Computed values

SrCu$_{6}$HgIn$_{6}$O$_{14}$ [R$\bar{3}$]; DFT-PBEsol; volume: 14 A^3/atom
Ca$_{2}$Mg$_{3}$Au$_{9}$ [C222]; DFT-r2SCAN; net magnetic moment μ: 0.0 Bohr magnetons per atom
wurtzite-derived Mg$_{2}$SbN$_{3}$; DFT-r2SCAN; mass density: 4.35 g/cm³; energy above the convex hull of competing phases: -14 meV/atom; cohesive energy per atom: 3.92 eV/atom
CdCl$_{2}$·H$_{2}$O [P$\bar{1}$]; HSE06+D3; volume: 17 A^3/atom
CuMgHgAlTe$_{4}$ [I$\bar{4}$]; r2SCAN with spin-orbit coupling; r2SCAN k-linear spin-splitting coefficient at the CBM: 0.09 eV Å; Rashba-like share of the spin pattern at the bottom of the conduction band (r2SCAN meta-GGA): 0.00 %; fraction of the CBM spin texture along a single axis (r2SCAN): 50 %; overall proportion of CBM spin polarization along one axis from r2SCAN: 50 %; ΔE$_{valley}$ (VBM, r2SCAN): 0.000 meV
Ti$_{6}$TaRu$_{7}$ [R$\bar{3}$], (40$\bar{4}$1) surface plane; DFT-r2SCAN; surface formation energy: 3.1 J m⁻²
KGaMo$_{3}$O$_{8}$ [P6$_{3}$mc]; DFT-r2SCAN; mass density: 4.39 g/cm³; cohesive energy per atom: 5.30 eV/atom
Sn$_{2}$WO$_{5}$ [C2/m]; DFT-PBEsol; net magnetic moment μ: 0.0 Bohr magnetons per atom